* Y3CuGa2Al3 (P-62m): r2SCAN formation enthalpy -0.67 eV atom⁻¹
* Ag₂Zn₆Ga₃ (No. 2): r2SCAN formation enthalpy 0.04 eV atom⁻¹